Calculated properties

Crystal & Symmetry & Method & Result \\
\hline
CaMg2Ag2 & I4/mmm & r²SCAN & hyperbolic window width 0.00 eV; interband ε$_2$ averaged over 800–2500 nm 38 \\
Na3Ni3IO8 & R-3m & r2SCAN+U & saturation magnetisation μ_0M_s 0.40 T \\
HfZrAs & Pnma & r²SCAN & L* 75; CIELAB a* (+ red, − green) 1; yellowness (b*) 3; C* 3 \\
LaMo$_2$O$_7$F & P2/c & r²SCAN & average volume per atom 16 Å³/atom \\